DFT results

AuI2Na (R-3m) was studied in r2SCAN, on the structure from HSE06, where its high-frequency dielectric constant calculated with r2SCAN equals 3.18.
AgBiTi2O6 (I4mm) was studied in r2SCAN, where its V/N equals 12.7 Å³/atom.
Within r2SCAN+rVV10, Sb4Sn5Te3 (P-3m1) is found to have a V/N of 29.9 Å³/atom.
AsNa7Pd2 (C2/m) (treated as non-magnetic) was studied in r2SCAN, where its volumetric mass density equals 2.76 g/cc, its energy of cohesion equals 2.03 eV atom⁻¹ and its DOS at E_F equals 0.341 per eV per atom.
Within r2SCAN, BiHf2O6Rb (R3) is found to have an E_f of -2.85 eV atom⁻¹.
AlC2GeV4 (P-3m1) was studied in r2SCAN, where its E_f equals -0.56 eV atom⁻¹.
MoRuZn (P4/mmm) was studied in r2SCAN, where its net spin moment equals 0.00 μB per atom.
AsKS2 (Cc) was studied in r2SCAN+rVV10, where its V/N equals 28.0 Å³/atom.
Within r2SCAN+D4, GeI2La2 (P-3m1) is found to have a volumetric mass density of 5.24 g/cc.
Within r2SCAN, Al12N13Ti20 (P3m1) is found to have a V/N of 12.7 Å³/atom.
Within r2SCAN+rVV10, simple cubic elemental bismuth is found to have a net spin moment of 0.00 μB per atom.
LiO6SbSi2 (C2/c) was studied in HSE06, where its computed band gap E_g equals 4.88 eV.
Within r2SCAN+rVV10, O3SnZr (R3m) is found to have a V/N of 14.5 Å³/atom.
Within r2SCAN+rVV10, NaPb2Sn2 (C2/m) is found to have an E_f of -0.05 eV atom⁻¹.
Ba2ThTiO6 (R-3) was studied in HSE06, where its computed band gap E_g equals 4.46 eV.
GaInTe4Zn (I-4) was studied in r2SCAN+rVV10, where its volumetric mass density equals 5.64 g/cc, its decomposition energy (negative if stable) equals 4 meV/atom and its energy of cohesion equals 2.94 eV atom⁻¹.
K2Bi2Ta2WO12 (Aea2) was studied in HSE06 with spin-orbit coupling, where its overall proportion of CBM spin polarization along one axis from HSE06 equals 100 %, its valley splitting at the valence band maximum (HSE06) equals 0.000 meV and its difference between the minimum direct gap and the fundamental gap (HSE06+SOC) equals 0.02 eV.
CsHfIO6 (P312) was studied in r2SCAN+rVV10, where its lowest optic-mode frequency ω_opt,min equals 59 cm-1 and its maximum zone-center phonon frequency with LO-TO splitting equals 720 cm-1.
phe-beryllium phosphorus nitride was studied in r2SCAN, where its electronic contribution to the dielectric constant equals 4.21, its lowest optic-mode frequency ω_opt,min equals 200 cm-1, its maximum zone-center phonon frequency with LO-TO splitting equals 1243 cm-1 and its 1/ε_∞ − 1/ε_0 equals 0.116.
Within r2SCAN, N2O3Zr3 (Cmcm) is found to have a net spin moment of 0.00 μB per atom.
H2NZr2 (P-3m1) was studied in r2SCAN, where its volumetric mass density equals 6.44 g/cc, its decomposition energy (negative if stable) equals -6 meV/atom and its DOS at E_F equals 0.33 per eV per atom.
Within r2SCAN+rVV10, CsSb2Br7 (Fmm2) is found to have a computed band gap E_g of 2.27 eV.
As4Si2Sr3 (C2/c) was studied in HSE06, where its computed minimum direct energy gap equals 1.49 eV.
Within r2SCAN with spin-orbit coupling, HgI4Li2 (P-4m2) is found to have a r2SCAN k-linear spin-splitting coefficient at the VBM of 0.32 eV Å and a valley splitting Δ_v of the valence band edge at the r²SCAN level of 0.000 meV.